Relaxed structures from a DFT study of the step CoCp(CO)2 → Co(C5H5)(CO)* + CO* on bare Ru(0001)

They can include metastable forms, forms that only their symmetry keeps from distorting, and reference structures, such as a clean host or a free molecule. Many lattices were held, and may come from another functional. Learned potentials proposed many of the starting structures, and made any amorphous part.

A slab (7 C, 1 Co, 5 H, 2 O and 64 Ru atoms), relaxed in r2SCAN+rVV10 with the first 32 atoms held:
79
Lattice="10.788 0 0 -5.394 9.3427 0 0 0 21" pbc="T T F"
Ru 0 1.557 4.75
Ru 2.697 1.557 4.75
Ru 5.394 1.557 4.75
Ru 8.091 1.557 4.75
Ru -1.348 3.893 4.75
Ru 1.348 3.893 4.75
Ru 4.045 3.893 4.75
Ru 6.743 3.893 4.75
Ru -2.697 6.228 4.75
Ru 0 6.228 4.75
Ru 2.697 6.228 4.75
Ru 5.394 6.228 4.75
Ru -4.045 8.564 4.75
Ru -1.348 8.564 4.75
Ru 1.348 8.564 4.75
Ru 4.045 8.564 4.75
Ru 1.348 0.779 6.876
Ru 4.045 0.779 6.876
Ru 6.743 0.779 6.876
Ru 9.44 0.779 6.876
Ru 0 3.114 6.876
Ru 2.697 3.114 6.876
Ru 5.394 3.114 6.876
Ru 8.091 3.114 6.876
Ru -1.348 5.45 6.876
Ru 1.348 5.45 6.876
Ru 4.045 5.45 6.876
Ru 6.743 5.45 6.876
Ru -2.697 7.786 6.876
Ru 0 7.786 6.876
Ru 2.697 7.786 6.876
Ru 5.394 7.786 6.876
Ru 0.01 1.546 8.997
Ru 5.406 1.546 8.999
Ru 2.705 1.554 9.003
Ru 8.087 1.55 9
Ru -1.342 3.888 9.005
Ru 1.362 3.891 9
Ru 4.058 3.889 9
Ru 6.748 3.884 8.995
Ru -2.681 6.228 8.988
Ru 0.005 6.231 8.977
Ru 2.702 6.227 9.009
Ru 5.39 6.228 8.996
Ru -4.039 8.555 9.008
Ru -1.348 8.556 8.986
Ru 1.361 8.563 8.985
Ru 4.054 8.554 9.022
Ru 1.358 0.76 11.041
Ru 4.034 0.792 11.044
Ru 2.711 3.116 11.039
Ru 5.378 3.078 11.046
Ru 1.362 5.434 11.047
Ru 4.029 5.445 11.044
Ru -2.698 7.822 11.043
Ru 2.72 7.78 11.049
Ru 5.396 7.796 11.046
Ru 6.751 0.794 11.051
Ru 9.439 0.772 11.054
Ru 0.036 3.089 11.053
Ru 8.1 3.071 11.104
Ru -1.315 5.406 11.103
Ru 6.714 5.468 11.069
Ru 0.005 7.786 11.184
C -2.634 4.71 12.675
Co -1.18 3.752 13.113
C -0.041 7.699 13.053
O 7.18 5.263 13.204
H 1.252 2.316 13.747
C 0.381 2.815 14.148
O -0.069 7.627 14.208
H 9.659 1.164 14.281
H 1.073 4.934 14.381
C -0.873 2.201 14.453
C 0.295 4.193 14.507
C -1.723 3.196 15.013
C -1.002 4.426 15.046
H 8.036 3.056 15.311
H -1.386 5.383 15.37

A slab (7 C, 1 Co, 5 H, 2 O and 64 Ru atoms), relaxed in rev-vdW-DF2 with the first 32 atoms held:
79
Lattice="10.788 0 0 -5.394 9.3427 0 0 0 21" pbc="T T F"
Ru 0 1.557 4.75
Ru 2.697 1.557 4.75
Ru 5.394 1.557 4.75
Ru 8.091 1.557 4.75
Ru -1.348 3.893 4.75
Ru 1.348 3.893 4.75
Ru 4.045 3.893 4.75
Ru 6.743 3.893 4.75
Ru -2.697 6.228 4.75
Ru 0 6.228 4.75
Ru 2.697 6.228 4.75
Ru 5.394 6.228 4.75
Ru -4.045 8.564 4.75
Ru -1.348 8.564 4.75
Ru 1.348 8.564 4.75
Ru 4.045 8.564 4.75
Ru 1.348 0.779 6.876
Ru 4.045 0.779 6.876
Ru 6.743 0.779 6.876
Ru 9.44 0.779 6.876
Ru 0 3.114 6.876
Ru 2.697 3.114 6.876
Ru 5.394 3.114 6.876
Ru 8.091 3.114 6.876
Ru -1.348 5.45 6.876
Ru 1.348 5.45 6.876
Ru 4.045 5.45 6.876
Ru 6.743 5.45 6.876
Ru -2.697 7.786 6.876
Ru 0 7.786 6.876
Ru 2.697 7.786 6.876
Ru 5.394 7.786 6.876
Ru 0.008 1.546 9
Ru 5.405 1.547 9.004
Ru 2.704 1.555 9.008
Ru 8.085 1.551 9.006
Ru -1.343 3.89 9.009
Ru 1.361 3.893 9.005
Ru 4.057 3.889 9.006
Ru 6.747 3.886 9.002
Ru -2.682 6.229 8.995
Ru 0.004 6.229 8.984
Ru 2.7 6.227 9.015
Ru 5.388 6.23 9.001
Ru -4.039 8.555 9.012
Ru -1.35 8.558 8.991
Ru 1.36 8.564 8.992
Ru 4.052 8.555 9.027
Ru 1.357 0.762 11.056
Ru 4.034 0.792 11.061
Ru 6.75 0.795 11.068
Ru 9.438 0.772 11.07
Ru 0.036 3.088 11.066
Ru 2.71 3.116 11.055
Ru 5.377 3.081 11.064
Ru 8.099 3.074 11.12
Ru -1.318 5.412 11.12
Ru 1.361 5.434 11.065
Ru 4.029 5.445 11.06
Ru 6.71 5.47 11.084
Ru -2.699 7.82 11.059
Ru 2.719 7.782 11.066
Ru 5.396 7.796 11.06
Ru 0.003 7.788 11.19
C -2.641 4.709 12.694
Co -1.174 3.75 13.132
C -0.034 7.732 13.071
O 7.167 5.264 13.229
H 1.266 2.297 13.773
C 0.39 2.803 14.178
O -0.057 7.682 14.236
H 9.656 1.146 14.311
H 1.098 4.927 14.417
C -0.871 2.19 14.481
C 0.309 4.186 14.539
C -1.722 3.192 15.044
C -0.993 4.425 15.078
H 8.03 3.053 15.348
H -1.375 5.389 15.411

A slab (7 C, 1 Co, 5 H, 2 O and 64 Ru atoms), relaxed in PBEsol with the first 32 atoms held:
79
Lattice="10.788 0 0 -5.394 9.3427 0 0 0 21" pbc="T T F"
Ru 0 1.557 4.75
Ru 2.697 1.557 4.75
Ru 5.394 1.557 4.75
Ru 8.091 1.557 4.75
Ru -1.348 3.893 4.75
Ru 1.348 3.893 4.75
Ru 4.045 3.893 4.75
Ru 6.743 3.893 4.75
Ru -2.697 6.228 4.75
Ru 0 6.228 4.75
Ru 2.697 6.228 4.75
Ru 5.394 6.228 4.75
Ru -4.045 8.564 4.75
Ru -1.348 8.564 4.75
Ru 1.348 8.564 4.75
Ru 4.045 8.564 4.75
Ru 1.348 0.779 6.876
Ru 4.045 0.779 6.876
Ru 6.743 0.779 6.876
Ru 9.44 0.779 6.876
Ru 0 3.114 6.876
Ru 2.697 3.114 6.876
Ru 5.394 3.114 6.876
Ru 8.091 3.114 6.876
Ru -1.348 5.45 6.876
Ru 1.348 5.45 6.876
Ru 4.045 5.45 6.876
Ru 6.743 5.45 6.876
Ru -2.697 7.786 6.876
Ru 0 7.786 6.876
Ru 2.697 7.786 6.876
Ru 5.394 7.786 6.876
Ru 0.009 1.546 8.979
Ru 5.406 1.546 8.979
Ru 8.086 1.55 8.98
Ru 2.704 1.555 8.982
Ru -1.342 3.889 8.985
Ru 1.361 3.892 8.982
Ru 4.058 3.889 8.981
Ru 6.747 3.885 8.978
Ru -2.682 6.229 8.972
Ru 0.005 6.229 8.961
Ru 2.7 6.227 8.989
Ru 5.389 6.229 8.976
Ru -4.039 8.555 8.986
Ru -1.351 8.558 8.967
Ru 1.362 8.565 8.968
Ru 4.053 8.556 9
Ru 1.358 0.76 11.004
Ru 4.033 0.794 11.009
Ru 6.75 0.795 11.016
Ru 9.437 0.773 11.018
Ru 0.036 3.089 11.021
Ru 2.712 3.117 11.003
Ru 5.373 3.076 11.01
Ru 1.361 5.435 11.015
Ru 4.027 5.446 11.007
Ru 6.712 5.47 11.036
Ru -2.701 7.824 11.01
Ru 2.721 7.78 11.014
Ru 5.395 7.798 11.008
Ru 8.102 3.077 11.069
Ru -1.319 5.409 11.07
Ru 0.004 7.789 11.128
C -2.66 4.692 12.611
C -0.028 7.757 12.997
Co -1.194 3.755 13.064
O 7.144 5.251 13.141
H 1.239 2.305 13.656
C 0.364 2.811 14.071
H 9.633 1.154 14.208
O -0.048 7.724 14.16
H 1.075 4.935 14.311
C -0.894 2.199 14.382
C 0.286 4.192 14.437
C -1.739 3.199 14.952
C -1.011 4.429 14.985
H 8.014 3.058 15.264
H -1.389 5.394 15.325
